| Crystal | Symmetry | Case | Functional | Lattice constant a [Å] | Lattice parameter c [Å] | Average distance from the dopant site to its 3 nearest neighbors [Å] | Atomic volume change ΔΩ/Ω_0 [%] |
|---|---|---|---|---|---|---|---|
| AlBNP | P-6m2, no. 187 | Sn_Al, doped with 11.1% tin | PBE+D3(BJ) | 3.179 | 6.396 | 2.007 | -0.331 |